First-principles data

We ran PBEsol+DMFT on TiPd5P [P4/mmm] and found that its largest lasting moment of a d shell in the paramagnet is 0.253 μB, its largest instantaneous moment of a d shell is 1.594 μB and its mass enhancement of the quasiparticles is 1.177.
We ran LDA (VWN) on tetragonal Lu2ZrIn [P4/mmm] (cell parameters taken from Sc2ZrIn) and found that its calculated band gap is 0.00 eV.
We ran HSE06 on tetragonal SnSi4C5 [I-4] and found that its calculated band gap is 2.50 eV.
When YGaCO [R-3m] (-3% uniaxial strain along [1-100]) is calculated with PBEsol, the energy relative to the unstrained cell is 10.56 meV/atom and the uniaxial stress, positive in tension is -8.425 GPa.
When Na2YAgBr6 [R3] is calculated with MACE-MPA-0 (machine-learned potential), the bulk modulus is 11 GPa.
When CsBe4P3 [P4/mmm] (at 8 GPa) is calculated with r²SCAN, the calculated band gap is 0.94 eV.
We ran MS-PBEl on tetragonal PdCuZnAl [P4mm] and found that its volume is 13.4 Å³ per atom.
We ran HSE06 on trigonal SrMgPt2Si2 [P-3m1] and found that its formation energy is -0.91 eV per atom.